DFT results

Calculations on Rh2CoAl3 (P4/mmm) with GGA-PBEsol yield a DOS within ~0.4 eV of E_F of 0.328 states/eV per atom, a spin polarisation near the Fermi level of 7.81 % and a maximum local spin moment of 0.276 μ_B.
With GGA-PBEsol, we obtain for Hf2ZrAgN (P2/m, monoclinic) a DOS within ~0.4 eV of E_F of 0.545 states/eV per atom.
Calculations on a neutral Mn vacancy (VMn) in TaMnCo2 (Fm-3m, cubic) (32-atom cell) with r2SCAN+rVV10 yield a DOS within ~0.4 eV of E_F of 0.445 states/eV per atom, a spin polarisation near the Fermi level of 67.86 %, a net spin magnetic moment per cell of 41.43 μ_B and a maximum local spin moment of 3.610 μ_B.
Calculations on CuSnS3 (P21/m, monoclinic) with vdW-DF yield a DOS within ~0.4 eV of E_F of 0.335 states/eV per atom.
Calculations on TaTi3Ru4Ni4Pt4 (Immm, orthorhombic) with GGA-PBEsol yield a DOS within ~0.4 eV of E_F of 0.864 states/eV per atom and a ΔE_mix vs. Pmmm TaRuNiPt and Pmmm TiRuNiPt of -2.692 meV per atom.
Calculations on a neutral Ni vacancy (VNi) in PtPdNi2 (P4/mmm, tetragonal) (32-atom cell) with r²SCAN yield a DOS within ~0.4 eV of E_F of 1.099 states/eV per atom, a spin polarisation near the Fermi level of -61.68 % and a maximum local spin moment of 0.957 μ_B.
With rVV10, we obtain for Cl on the Br site (ClBr) in Ca3Cu2O4Br2 (I4/mmm, tetragonal) (10% Cl) a DOS within ~0.4 eV of E_F of 0.155 states/eV per atom.
Calculations on HfTiN2Se (C2/m, monoclinic) with r2SCAN-L yield a DOS within ~0.4 eV of E_F of 0.086 states/eV per atom.
With GGA-PBEsol, we obtain for a neutral Rh vacancy (VRh) in MoRh2Co (I4/mmm, tetragonal) (32-atom cell) a DOS within ~0.4 eV of E_F of 1.041 states/eV per atom, a spin polarisation near the Fermi level of -20.82 %, a net spin magnetic moment per cell of 11.8 μ_B and a maximum local spin moment of 1.349 μ_B.
Calculations on a neutral Ti vacancy in TiAl2 (Pmmn) (24-atom cell) with LDA yield a DOS within ~0.4 eV of E_F of 0.737 states/eV per atom.
Calculations on a neutral Ag vacancy in Ag2CuTiS4 (I-42m) (40-atom cell) with HSE06 (remark: doubtful: the average over energy may be far from the value at the Fermi level itself, and can even change the other way) yield a DOS within ~0.4 eV of E_F of 0.470 states/eV per atom.
With r²SCAN, we obtain for Sn on the Ti site (SnTi) (site 1 of 3) in Ti3CrCN3 (R3m, rhombohedral) (8.33% Sn) a DOS within ~0.4 eV of E_F of 0.296 states/eV per atom, a spin polarisation near the Fermi level of -13.68 %, a net spin magnetic moment per cell of 10.07 μ_B and a maximum local spin moment of 2.705 μ_B.
With HSE06, we obtain for a neutral Sc-on-Rh antisite (ScRh) in ScNbRuRh (F-43m, cubic) (32-atom cell) a DOS within ~0.4 eV of E_F of 0.676 states/eV per atom.
Calculations on a neutral Ta-on-Si antisite (TaSi) (next to 1 Nb, 5 Si, 1 Ta and 3 W) in TaNbWSi6 (Fmm2, orthorhombic) (27-atom cell) with HSE06 yield a DOS within ~0.4 eV of E_F of 0.253 states/eV per atom.
Calculations on a neutral Pd vacancy (VPd) (6-fold site) in Pd7ZnAs2Te2 (I4/mmm, tetragonal) (24-atom cell) with HSE06 yield a DOS within ~0.4 eV of E_F of 0.380 states/eV per atom.
Calculations on S substituting for Te in ZrTe (P-6m2) (1 in 18) with optB88-vdW yield a DOS within ~0.4 eV of E_F of 0.299 states/eV per atom.